Calculated properties

When Sc5NiCu4 [P4/mmm, tetragonal] is calculated with r2SCAN, the formation energy per atom is -0.31 eV per atom.